HSE06 + SOC gives CuScZrSe$_4$ (space group Imma) a undoped conductivity over relaxation time (c, 300 K) of 0.0022 ×10¹⁸ per Ω m s, a undoped conductivity over relaxation time (c, 600 K) of 0.12 ×10¹⁸ per Ω m s and a undoped conductivity over relaxation time (c, 900 K) of 0.56 ×10¹⁸ per Ω m s.